DFT results

Within MACE-MPA-0 (machine-learned potential), tetragonal SrCuGa3 (I4mm) (remark: without LO-TO splitting) is found to have a maximum zone-center phonon frequency (no LO-TO splitting) of 178 cm⁻¹.
tetragonal Al2PBi (I-42d) was studied in PBEsol on HSE06 bands + SOC (remark: doubtful), where its in-plane (ab) hole mobility at 300 K equals 208.9 cm²/Vs and its average μh normal to the stress axis at 300 K equals 208.9 cm²/Vs.